HSE06 hybrid DFT predicts that the (110) ordered Cd₀.₅Zn₀.₅O surface in No. 36 (9.1 Å film) (remark: doubtful: the cells may differ in a second way, such as a distortion that only some of them made, so their differences needn't come from the stated change) has an electron affinity of 4.5 eV.

MS1 predicts that the (11-20) surface of YCuS2 in P3m1 (3.9 Å film) has an electron affinity of 2.6 eV.

DFT-LDA gives a sheet of Zr2Sn2S7Se in Pm (1 layer) an electron affinity of 6.4 eV.

HISS gives a (112̄0) slab of magnesium lanthanum hafnium oxide MgLa₂HfO₆ in No. 148 (5.7 Å film) an electron affinity of 1.4 eV.

HISS gives a (112̄0) surface slab of potassium copper telluride KCuTe (about 11 Å thick (on the ordered crystal's own axes)) an electron affinity of 2.2 eV.

HSE06+D3(BJ) gives a free-standing 2D crystal of indium gallium selenide InGaSe₃ in No. 12 (2 layers) an electron affinity of 4.9 eV.

r2SCAN+D3(BJ) gives a sheet of Hf2TiSnS8 in C2/m (1 layer) an electron affinity of 5.8 eV.

r2SCAN+D3(BJ)-ATM gives a sheet of ScPoBr in Pmmn (1 layer) an electron affinity of 4.4 eV.

r2SCAN+SOC gives the (010) surface of MgCu2SiSe3Te in Cm (16.3 Å film) an electron affinity of 3.9 eV.

r2SCAN meta-GGA predicts that a free-standing 2D crystal of ordered W₀.₅Mo₀.₅Se₀.₅Te₁.₅ (remark: doubtful) has an electron affinity of 4.0 eV.

DFT-LDA predicts that the (112̄0) ordered In₀.₅Al₁.₅NAs surface in No. 156 (9.1 Å film) has an electron affinity of 4.9 eV.

r2SCAN meta-GGA predicts that the (100) surface of YSc2N3 in P4/nmm (6.5 Å film) has an electron affinity of 2.0 eV.

HSE03 predicts that the (100) surface of Ba2AgSbO6 in I4/m (8.4 Å film) has an electron affinity of 5.1 eV.

HSE06 hybrid DFT predicts that a (112̄0) slab of zinc selenide ZnSe in No. 160 (8.0 Å film) has an electron affinity of 3.4 eV. In experiments on ZnSe (F-43m), the electron affinity is 4.09 eV (approximate value).

HSE06 hybrid DFT gives the (010) Zn₂Pb₃S₂Te₃ surface in No. 8 (4.1 Å film) an electron affinity of 3.2 eV.

DFT (PBEsol) predicts that a (101) slab of zirconium bismuth oxide Zr₂BiO₂ in No. 139 (7.1 Å film) has an electron affinity of 2.4 eV.